Calculated properties

Formula & Symmetry & Functional & Result \\
\hline
GeSeS & P21/c & r²SCAN with the gap of HSE06, with independent particles & film extinction coefficient at 193 nm 1.67; real part of the film's complex refractive index at 193 nm 2.50 \\
Cs$_{2}$In$_{2}$S$_{3}$Te & C2/c & r²SCAN+rVV10 with the gap of HSE06, with independent particles & film extinction coefficient at 193 nm 1.45; real part of the film's complex refractive index at 193 nm 2.39 \\
rhenium triboride (ReB$_{3}$) & P$\bar{6}$m2 & r²SCAN, with independent particles & film extinction coefficient at 193 nm 2.15; real part of the film's complex refractive index at 193 nm 2.56 \\
AsB$_{2}$Hf$_{2}$ & R$\bar{3}$m & r²SCAN, with independent particles & film extinction coefficient at 193 nm 2.27; real part of the film's complex refractive index at 193 nm 2.20 \\
CrInN$_{11}$OSn$_{3}$Zn$_{7}$ & Pm & r²SCAN with the gap of HSE06, with independent particles & film extinction coefficient at 193 nm 1.18; real part of the film's complex refractive index at 193 nm 2.20 \\
NiMoN2 & P63/mmc & r²SCAN, with independent particles & film extinction coefficient at 193 nm 2.19; real part of the film's complex refractive index at 193 nm 2.29; thickness for OD 3 at 193 nm 47 nm \\
Ni3P & P-3c1 & r²SCAN, with independent particles & film extinction coefficient at 193 nm 1.47; real part of the film's complex refractive index at 193 nm 2.02 \\
B$_{4}$BaIr$_{2}$Os$_{2}$ & P$\bar{4}$ & r²SCAN, with independent particles & film extinction coefficient at 193 nm 1.79; real part of the film's complex refractive index at 193 nm 1.86; thickness for OD 3 at 193 nm 60 nm \\
BiO$_{6}$PtSb & P312 & r²SCAN+rVV10 with the gap of HSE06, with independent particles & film extinction coefficient at 193 nm 1.28; real part of the film's complex refractive index at 193 nm 2.68 \\
Cu$_{2}$Te$_{2}$V & I$\bar{4}$2d & r²SCAN with the gap of HSE06, with independent particles & film extinction coefficient at 193 nm 2.02; real part of the film's complex refractive index at 193 nm 2.39 \\
Ba$_{2}$La$_{2}$MgO$_{12}$Ti$_{3}$ & R$\bar{3}$ & r²SCAN with the gap of HSE06, with independent particles & film extinction coefficient at 193 nm 0.96; real part of the film's complex refractive index at 193 nm 2.21 \\
B$_{4}$ReSc & Pbam & r²SCAN, with independent particles & film extinction coefficient at 193 nm 1.82; real part of the film's complex refractive index at 193 nm 2.08; thickness for OD 3 at 193 nm 58 nm \\
Fe$_{2}$S$_{4}$Sn & P$\bar{4}$2m & r²SCAN with the gap of HSE06, with independent particles & film extinction coefficient at 193 nm 0.93; real part of the film's complex refractive index at 193 nm 2.09 \\
β-MnS & F-43m & r²SCAN with the gap of HSE06, with independent particles & film extinction coefficient at 193 nm 0.72; real part of the film's complex refractive index at 193 nm 1.99 \\
Mg2CrTa2O8 & P-1 & r²SCAN+U with the gap of HSE06, with independent particles & film extinction coefficient at 193 nm 0.21; real part of the film's complex refractive index at 193 nm 2.46 \\
CrMoNi$_{2}$O$_{8}$ & Amm2 & r²SCAN with the gap of HSE06, with independent particles & film extinction coefficient at 193 nm 1.22; real part of the film's complex refractive index at 193 nm 2.21 \\
KMo$_{3}$S$_{3}$ & P6$_{3}$/m & r²SCAN, with independent particles & film extinction coefficient at 193 nm 2.00; real part of the film's complex refractive index at 193 nm 1.71 \\
TiSb2O5 & C2/c & r²SCAN+rVV10 with the gap of HSE06, with independent particles & film extinction coefficient at 193 nm 1.19; real part of the film's complex refractive index at 193 nm 2.65 \\
Cu2MgTi2Ta2O12 & Pnnn & r²SCAN+U with the gap of HSE06, with independent particles & film extinction coefficient at 193 nm 1.09; real part of the film's complex refractive index at 193 nm 2.25 \\
GdInO$_{6}$W & Pna2$_{1}$ & r²SCAN with the gap of HSE06, with independent particles & film extinction coefficient at 193 nm 1.29; real part of the film's complex refractive index at 193 nm 2.05 \\
SrMgZnN2 & P-3m1 & r²SCAN with the gap of HSE06, with independent particles & film extinction coefficient at 193 nm 1.17; real part of the film's complex refractive index at 193 nm 2.24 \\
MnTe & F-43m & r²SCAN with the gap of HSE06, with independent particles & film extinction coefficient at 193 nm 1.39; real part of the film's complex refractive index at 193 nm 2.44 \\
C$_{2}$HfTa & I4$_{1}$/amd & r²SCAN, with independent particles & film extinction coefficient at 193 nm 2.14; real part of the film's complex refractive index at 193 nm 2.01; thickness for OD 3 at 193 nm 49 nm \\
Y2Ag7O2Br7Cl2 & I4/mmm & r²SCAN with the gap of HSE06, with independent particles & film extinction coefficient at 193 nm 1.10; real part of the film's complex refractive index at 193 nm 2.08 \\